First-principles data

At the r2SCAN level, Ba4Mo2SO7 (C2/m) shows an average DOS within approximately ±0.4 eV of the Fermi level of 0.391 states/eV per atom and a mixing energy relative to Ba2MoO4 and Ba2MoS4 in the I4/mmm structure of 131.6 meV per atom.